Calculated properties

r2SCAN on r2SCAN+rVV10 geometries predicts that a Cl atom (bonded to Si; accepting an H bond from O) of intact adsorbed SiMeCl3 on hydroxylated monoclinic HfO₂(1̄11) surface (2.3 terminal OH/nm², 2.3 bridging OH/nm²) (at a coverage of 0.76/nm²) (remark: at best metastable, as a reacted form is lower) has a Q_Bader of Cl (ground state) of -0.76 e, a Cl Bader charge (core-hole state, incl. hole charge) of 0.01 e and a gain in QTAIM electron population of the adsorbate due to the core hole (exaggerates the charge transfer) of 0.14.
r2SCAN predicts that the 11 O atoms (those within 4 Å of the defect) at interstitial H (charge -1; as H on metal; nearest metals In at 1.8 Å, In at 2.1 Å, Ga at 2.7 Å, Ga at 2.8 Å and In at 3.2 Å) in amorphous In-Ga-Zn oxide (In:Ga:Zn = 2:3:1) (remark: not checked against measurements; a learned potential made the glass; the structure isn't a minimum in HSE06; usually not the lowest form at this charge; includes a lasting rearrangement of the glass; without the cell's charged background, about 0.2 eV higher per unit of positive charge) has an average initial-state O 1s BE shift vs. the same atoms in the defect-free cell of -0.02 eV.
HSE06-D3(BJ)//r2SCAN+rVV10 gives the reaction Ga(C2H5)3(g) + H* → Ga(C2H5)2* + C2H6(g) (exchange with a surface group; the molecule's C atom bonds to the surface group's H atom, and the rest of the molecule stays on the surface) at a surface P atom on GaP(001)-2×2:H (dimers with one H each, 1.18 nm² simulation cell) (remark: not checked against measurements) a reactant adsorption energy (negative if bound) of -1.41 eV, a reaction energy from separated reactants to separated products of -1.75 eV and an energy of reaction from isolated reactants to adsorbed products, before any product desorbs of -1.69 eV.
PBEsol on r2SCAN geometries gives In impurity in cubic trinickel silicide (Ni₃Si) [Pm3̄m] (chemical potentials bounded by the elemental phases or spontaneous vacancy formation, competing compounds not considered) (remark: the same calculation in r2SCAN missed its lab check; this route is in doubt) an activation energy for Ni-vacancy-mediated diffusion at equilibrium under Ni-rich conditions, referenced to the most stable site of 4.28 eV and an activation energy for Ni-vacancy-mediated diffusion at equilibrium under Si-rich conditions, referenced to the most stable site of 1.74 eV.
r2SCAN+rVV10 gives MoCl₅/fluorinated β-Ga₂O₃(010) (F_t 2.9 nm⁻², F_br 8.7 nm⁻²) (molecular adsorbate, areal density 0.73 nm⁻²) (remark: the surface is metastable, as it has a lower form; at best metastable, as a reacted form is lower in r2SCAN+rVV10) a surface preparation energy (distortion to the adsorption geometry) of 1.09 eV, an energy cost of distorting the adsorbate from its free geometry to its adsorbed geometry of 0.96 eV, an interaction energy (E_int) of the distorted fragments, adsorbate and surface of -3.95 eV, a nonlocal correlation contribution to the adsorption energy (dispersion) of -0.54 eV, a ΔZPE of adsorption of 0.04 eV and a highest harmonic ν̃ of the adsorbate of 481 1/cm.
harmonic transition-state theory on r2SCAN+rVV10//rev-vdW-DF2 predicts that the reaction NiCp(NO)* → Ni(cyclo[CCHCHCHCH])(NO)* + H* on Ni/Si-terminated NiSi(111) precovered with 1.9 (Cp) per nm² (1.54 nm² cell) (remark: the same calculation in rev-vdW-DF2 missed its lab check on clean surfaces' barriers; may be too fast, as any rise to the separated fragments isn't counted) has a log10 of the forward rate constant in s⁻¹ at 200 °C of -1.2, a log10 of the forward rate constant in s⁻¹ at 300 °C of 1.2, a log10 of the forward rate constant in s⁻¹ at 400 °C of 3.0 and a log10 of the reactive sticking coefficient at 300 °C, neglecting site blocking by the layer of 0.0.
r2SCAN+rVV10 + harmonic transition-state theory on rescaled rev-vdW-DF2 geometries and vibrations predicts that outward hopping of F at the Al termination of NiAl(100) (θ_F = 4.5 nm⁻² (3 atoms/cell), least-bound atom, IS: lowest minimum at depth 2.15–4.3 Å, FS: lowest subsurface minimum at depth ≤ 2.15 Å, rest of the adlayer still adsorbed) (remark: not checked against measurements) has a log10 of the rate coefficient in 1/s at 200 °C of 11.1, a log10 of the rate coefficient in 1/s at 300 °C of 11.4 and a log10 of the rate coefficient in 1/s at 400 °C of 11.6.
r2SCAN predicts that an O vacancy near the interface of orthorhombic HfO₂(100) on amorphous SiO₂ (interface 2, 3.0 Å deep in orthorhombic HfO₂, Hf coordination 4) (remark: one site in one model; the same calculation in HSE06 missed its lab check) has a Hubbard U of the defect level, U_eff, with q = 0 as the middle charge state of 1.24 eV and a Hubbard U of the defect level, U_eff, with q = -1 as the middle charge state of -0.24 eV.
DD-r2SCAN predicts that Se on Si's site next to interstitial O in diamond cubic Si [Fd-3m] (in its lowest form at each charge) has a lowest principal value of the elastic dipole tensor for q = +2, E_F = E_VBM (positive = expansive) of 5.3 eV, a median eigenvalue of P_ij for q = +2 and E_F = E_v (positive = lattice expansion) of 5.9 eV and a maximum eigenvalue of the elastic dipole tensor P_ij for q = +2 and E_F = E_VBM (positive = expansive) of 19.9 eV.
TASK on r2SCAN+rVV10 geometries predicts that an MFM capacitor at 0 V (ferroelectric: tetragonal P4mm PbTiO₃ (001), both electrodes: Pt (001)) (film of 17 cation planes ending in PbO, fcc Pt taking the film's in-plane lattice, abrupt single-domain model, one complete Ba layer replacing the outermost cations at the top interface) (remark: not checked against measurements; carriers spilled into the film in r2SCAN+rVV10, so barriers and fields reflect a pinned band edge, not the interface; such voltages were far off in lab checks, mostly with the wrong sign) has a top-minus-bottom electron barrier asymmetry at D = 0, expressed as a voltage of -0.45 V.
optB88-vdW on rev-vdW-DF2 geometries predicts that an ordered monolayer of the carboxylic acid C19H38O2 (R-COOH → RCOO* + H*, R = octadecyl, H* on a surface anion) on clean h-La₂O₃(0001) surface (4.99 molecules/nm², 2 per cell) (remark: this kind of calculation missed its lab check; such changes were mostly too negative; includes a rearrangement of the surface) has a coating-induced work function change Δφ from the vacuum level shift under flat-band conditions of -0.37 eV.
ωB97X-D3(BJ) predicts that gaseous SbMe2(tBu) (name: (tert-butyl)dimethylantimony) has a shortest centre–ligand Sb–C bond distance of 2.142 Å, a longest Sb–C distance from the central atom to a ligand of 2.172 Å, a minimum C-Sb-C angle of 95 degrees and a largest angle subtended at Sb by two C atoms of 98 degrees.
r2SCAN on HSE06 geometries gives a Hf–vacancy defect pair (Hf_Si–v_N) in β-silicon nitride (charge 0, spin 1/2, on the N site with 3 Si at a mean 1.73 Å, about Cs symmetry, nucleus: Si with 3 N at 1.72 to 1.79 Å, 2.66 Å from the atom with the most spin) (remark: the isotropic part lacks core polarization) a Fermi-contact hyperfine coupling a for silicon-29 of -325 MHz and a ²⁹Si dipolar hyperfine coupling T (A∥ = a_iso + 2T) of -24.9 MHz.
HSE06 gives Hg replacing Al in alpha-alumina [R3̄c] (charge state +2, total spin 1/2, approximate point group C1) a total aluminum spin population of -0.01 electrons, a total mercury spin population of 0.17 electrons and a total oxygen spin population of 0.84 electrons.
HSE06 on r2SCAN geometries predicts that a Zn atom (bonded to 5 O; 3.76 Å from the defect) at an O vacancy holding one H (charge -1; as H on metal; the missing O was bonded to 3 In and 1 Ga; nearest metals In at 1.8 Å, Ga at 1.9 Å, In at 2.4 Å, In at 2.8 Å and In at 3.4 Å) in a-In–Ga–Zn–O with cation ratio In:Ga:Zn = 10:1:1 (remark: such values missed their lab check; a learned potential made the glass; it may ionize in a larger cell; metals trap two of the electrons, and in HSE06 such forms are almost never as stable as charge +1) has a QCC C_Q for Zn-67 of 11.9 MHz.
HSE06 predicts that O vacancy with 2 added H atoms near the amorphous Al₂O₃/amorphous SiO₂ interface (depth in a-SiO₂ = 0.5 Å, relative to interface 1) (remark: one site in one model; a metastable level; the passivant doesn't stay bonded at the defect; a nearby site is lower; a lower state of another sort isn't counted; includes a wider rearrangement of the stack; this method missed its lab check) has a thermodynamic charge-state transition energy (+2/+1) measured from the valence band top of amorphous Al₂O₃ of 4.67 eV.
PBEsol gives Si_Ru at the Σ3 (112)[11̄0] STGB in CsCl-type RuAl (one impurity atom per 0.87 nm²) (remark: not checked against measurements) a min E_seg vs. substitutional solute in bulk RuAl (E_seg < 0: segregation favored) of -0.78 eV.
r2SCAN+rVV10 gives the etch step (*Ge)(*Si)GeH2 + H(g) → (*Ge)GeH3 + *Si• (H• breaking the Ge-Si back bond, from the Ge side; once the site has reacted with 1 H2) on H/Si₀.₅Ge₀.₅(100)-(2×1) at a coverage of one H on each dimer atom (at a site with one Ge that starts bonded to H at 1.53, H at 1.54, Si at 2.39 and Ge at 2.43 Å, whose 2.39 Å bond breaks, 1.22 nm² cell) (remark: its k-points omit Γ, so the gap may be too wide; one random arrangement of the alloy) a theoretical initial thin-slab band gap including surface states of 1.76 eV and a theoretical energy gap E_g of the thin slab with its surface states after reaction, before product desorption of 0.82 eV.
r2SCAN+rVV10 gives a gain peak (mostly the antisymmetric deformation of CH3 bonded to Pt) in the infrared difference spectrum (after less before, reacting groups only, field normal to the surface, 20 cm-1 line width) of the step Pt(MeCp)Me3 → C9H15Pt* + H* (Pt(MeCp)Me3 dissociates at a C-H bond of the ring's methyl) on pristine Ru(0001) slab (supercell cross-section 1.0 nm²) (remark: such values missed their lab check in r2SCAN+rVV10; the product may have lower forms) a wave number (harmonic) of 1446 1/cm.
r2SCAN gives a Be–Be defect pair (Be_Al–Be_Al) in wurtzite aluminum nitride [P6₃mc] (lowest-energy structure taken separately for each charge) (remark: the pair may not be bound; its two charges lie on unlike sites or axes; not checked against measurements) a transition level ε(2−/−) measured from the VBM of 1.37 eV, a shift per unit pressure of the (-1/-2) defect level measured from the valence band edge, E_T − E_V of -8 meV/GPa and a pressure coefficient of the (-1/-2) transition level relative to the conduction band, as depth below the CBM of 50 meV/GPa.
rev-vdW-DF2 gives the band of the antisymmetric Si-C stretch of CH3 bonded to Si (mixed with the rock of CH3 bonded to Si; N-Si stretch of Si bonded to three C and N; the higher in wavenumber of 2 such; one mode per cell) at the reacting site after the step SiMe3Cl → SiMe3* + Cl* on bare (100) facet of TiN (supercell cross-section 1.2 nm²) (remark: not checked against measurements; the product may have lower forms) an IR band intensity per simulation cell (electric field along the surface normal) of 22 km/mol.
RPBE gives cubic ZnCu [Pm3̄m] (tensile axis ∥ [111], all other σ_ij = 0) (remark: past the first instability in r2SCAN) a true stress at 5% tensile strain of 6.92 GPa, a true stress at 7.5% tensile strain of 9.04 GPa, a true stress at 10% tensile strain of 10.2 GPa, a true stress at 12.5% tensile strain of 11.5 GPa, a true stress at 15% tensile strain of 11.9 GPa and a true stress at 17.5% tensile strain of 12.1 GPa.
PBEsol predicts that Zn_3 cluster adsorbed on a freestanding MoS₂ monolayer with a top-side S vacancy concentration of 1/16 (minimum-energy configuration found, non-reacted with the surface) (remark: the same calculation in r2SCAN+rVV10 missed its lab check; each separated part has a vacancy of its own) has a cluster binding energy per atom vs. separated adatoms on the surface (positive = bound) of -0.06 eV and an energy cost of splitting off one atom as an isolated adatom of -0.18 eV.
DD-PBE0 on HSE06 geometries predicts that Mg on Ga's site next to Zn on Ga's site in wurtzite GaN [P63mc] (charge 0, spin 1, about Cs symmetry, nucleus: Mg with 4 N at 2.02 to 2.09 Å, part of the defect, 2.09 Å from the atom with the most spin) (remark: probably depends on the cell's size) has an e²qQ/h for ²⁵Mg of 7.87 MHz and a spin density integrated over the atom's Voronoi cell of 0.013 electrons.
HSE06 gives a Ga vacancy near the interface of SiO2 on GaN(1-100) (1.5 Å into the GaN from interface 2, at a site bonded to 4 N) (remark: one site in one model; this method missed its lab check) a thermodynamic charge-state transition energy (-1/-2) measured from the valence band top of amorphous SiO₂ of 3.02 eV and a (-1/-2) charge transition level below the CBM of amorphous SiO₂ of 4.45 eV.
LAK on r2SCAN geometries gives α-Ga2O3 (R-3c) with Mo on 3.12% of the Ga sites (1.3×10²¹ cm⁻³) (periodic array of neutral dopants, at the undoped r2SCAN lattice, no spin-orbit coupling) (remark: not checked against measurements) a Mo character of the CBM of 0.5 % and a conduction band edge spin splitting (minority minus majority) of 0.025 eV.
r2SCAN+rVV10 predicts that perovskite BaTiO₃ with 2 Ba replaced by Pb in a supercell of 8 formula units (one quasi-random structure, cell and atomic positions fully optimized) (remark: not checked against measurements) has a formation energy relative to 0.75 perovskite BaTiO₃ + 0.25 perovskite PbTiO₃ of 16.0 meV per formula unit.
HSE06 on r2SCAN geometries gives a Zn atom (bonded to 4 O; 3.39 Å from the defect) at an O vacancy with one H 2.2 Å away (charge -1; as H on metal; the missing O was bonded to 1 In, 1 Ga and 2 Zn; the metals nearest to the vacant site are Ga at 1.7 Å, Zn at 1.8 Å, Zn at 2.3 Å, In at 2.4 Å and Zn at 2.9 Å) in a-InGaZnO₄ cooled at a rate of 3 × 10¹² K/s (remark: such values missed their lab check; a learned potential made the glass; metals trap two of the electrons, and in HSE06 such forms are almost never as stable as charge +1) a QCC C_Q for Zn-67 of -25.8 MHz.
r2SCAN predicts that vanadium (V, which isn't a vacancy) on Si's site next to interstitial C in 4H-SiC [P63mc] (4H polytype, charge 0, Cs symmetry, local vibrational mode: the 2nd highest of 3, an asymmetric Si-C-V stretch) (remark: may lie within the host's longitudinal optical band) has a wave number within the harmonic approximation of 1012 1/cm and a harmonic wavenumber ν̃ with the defect's carbon-12 atom replaced by carbon-13 of 992 1/cm.
r2SCAN predicts that an O atom (bonded to 2 In and 2 Ga; 3.71 Å from the defect) at an O vacancy holding one H (charge -1; as H on metal; the missing O was bonded to 3 In and 1 Ga; nearest metals In at 1.6 Å, Ga at 1.7 Å, In at 2.4 Å, In at 2.4 Å and Ga at 3.6 Å) in amorphous In-Ga-O with In:Ga = 1:1 (remark: such values missed their lab check; a learned potential made the glass; metals trap two of the electrons, and in HSE06 such forms are almost never as stable as charge +1) has an electric quadrupole coupling constant C_Q of the O-17 nucleus of 3.31 MHz and an EFG tensor asymmetry of 0.07.
r2SCAN+rVV10//rev-vdW-DF2 predicts that the elementary step SiH₃CH₃* → SiH₂CH₃* + H* on δ-phase Ni₂Si(100) in the b < a < c axis setting (Ni termination) with Si pre-adsorbed at 13.4 per nm² (cell cross-section 1.05 nm^2) (remark: the same calculation in rev-vdW-DF2 missed its lab check on clean surfaces' barriers; the surface itself rearranges; it binds differently on the clean surface) has a ΔE_TS relative to the clean surface (gas-phase reference for both) of 1.87 eV.
r2SCAN gives Ta substituting for Si at the coincidence interface of Si-terminated CoSi2(111) with N-terminated WC-type TaN(0001) (one solute atom per 0.86 nm², matched at 7:12 surface cells, rotated by 10.9°, TaN strained by -2.2% and -2.2%) (remark: not checked against measurements; an idealized interface, with no sites tried inside the TaN; a lower structure may exist; the clean interface may be only metastable) a min E_seg vs. substitutional solute in bulk CoSi₂ (E_seg < 0: segregation favored) of -1.70 eV.